Formula, Space group, Case, Functional, Distance between the Al-O neighbours that the load stretches most (at 12.5% tensile strain) [Å]
aluminum oxide Al2O3, R-3c, "corundum lattice, stretched along [0001] with full lateral and shear relaxation", DFT-r2SCAN, 2.054